YCu2Sb2 (space group Cmcm), (151) surface plane; DFT-r2SCAN; work function φ 4.3 eV
Er3CuAl3Sn2 (space group P-62m); DFT-r2SCAN; formation energy from the elements -0.6 eV per atom
Ba4SnSiS8 (space group Pmc2_1); r²SCAN+rVV10; mean atomic volume 28 Å^3/atom
Ag2HgSnTe2Se2 (space group C2); r²SCAN+rVV10; formation energy from the elements -0.2 eV per atom
Y3Mg2Pd3 (space group P6_3/mcm); DFT-r2SCAN; elastic shear modulus 24 GPa; elastic modulus 64 GPa
CuCd2GaSe4 (space group I-42m), O interstitial defect; r²SCAN+rVV10, against HSE06's band edges; donor energy level below the bottom of the conduction band 1.14 eV; defect acceptor level above the valence band edge 1.02 eV; depth of the deepest CTL from the closest band edge 0.34 eV
Ni2HfSi (space group Pnma); DFT-r2SCAN; mean atomic volume 13 Å^3/atom
CaY2Se4 (space group P2/m), (001) surface plane; DFT-r2SCAN; specific surface energy 0.5 J/m²
Cu2B2Se3S (space group C2); a fit to the RPA's screening (on r²SCAN's bands); screening parameter μ 1.33 Å⁻¹
LiSrP (space group P63/mmc); DFT-r2SCAN; elastic shear modulus 40 GPa; elastic modulus 93 GPa
Ca2ZrTiO6 (space group P21/m); DFT-r2SCAN; net magnetic moment μ 0.0 μB per atom
Ca2InN (space group Cmcm); r²SCAN+rVV10; D_calc 4.01 g/cc; E_hull (compound itself excluded from the hull) -10 meV atom⁻¹; cohesive energy 3.84 eV per atom; N(E_F) 0.28 per eV per atom [measured: Ca2InN (orthorhombic): density = 3.915 g/cm³ (single crystal, 160 K, X-ray density from lattice parameters)]